Simulation summary

Within r2SCAN, BaZn2AlSi (I4mm) is found to have a magnitude of C_Q(Zn) of 11.0 MHz, a frequency of the uppermost Zn NQR line of 3.22 MHz, a principal component of the electric field gradient at the aluminum site of -0.27 ×10²¹ V/m², an EFG asymmetry (Al) of 0.00, a magnitude of C_Q(Al) of 0.954 MHz and a frequency of the uppermost Al NQR line of 0.286 MHz.
BaYZn3GaO7 (P63mc) was studied in r2SCAN, where its magnitude of C_Q(Ga) equals 8.70 MHz and its frequency of the uppermost Ga NQR line equals 4.35 MHz.
Within r2SCAN+rVV10, C26H30N2NiO4P2S4 (P-1) is found to have a magnitude of C_Q(Ni) of 13.3 MHz, a frequency of the uppermost Ni NQR line of 6.90 MHz, a principal component of the electric field gradient at the phosphorus site of 4.89 ×10²¹ V/m² and an EFG asymmetry (P) of 0.51.
Hf2VIr3 (R-3m) was studied in r2SCAN, where its magnitude of C_Q(V) equals 4.05 MHz and its frequency of the uppermost V NQR line equals 0.868 MHz.